DFT results

[r2SCAN+rVV10] SiO2 (amorphous, free surface OH: 1.4 nm⁻²), etch step (*O)2SiF2 + HF(g) + HF(g) → (*O)SiF3 + *OH + HF(g) (HF breaking the Si-O back bond, with a second HF as the proton's relay; once the site has reacted with 1 HF), site: Si, initial bonds: F 1.58 Å, F 1.58 Å, O 1.59 Å, O 1.60 Å, bond broken: 1.60 Å, cell area: 1.45 nm² (remark: one patch of a glass that a learned potential made; one site of one small amorphous model; the surface is metastable, as it has a lower form): highest occupied eigenvalue of the reacted slab, referenced to the vacuum level, with no gas-phase products present = -8.14 eV, vacuum-referenced energy of the slab's lowest unoccupied state after reaction and desorption of any volatile product = -2.17 eV, change in supercell dipole along the outward surface normal, from the pre-reaction surface to the post-reaction surface free of gaseous products = 0.09 e Å
[r2SCAN+rVV10] H/Si(100)-(2×1) at one H per dimer atom, full inhibitor layer of acetylacetone (enol) (bound by Hacac + H* → C5H7O2* + H2), 1.18 nm² supercell, coverage of 3.4 molecules/nm² (remark: this layer may not form): slab E_HOMO (vacuum level = 0) = -3.76 eV, lowest unoccupied state of the slab, referenced to vacuum = -2.22 eV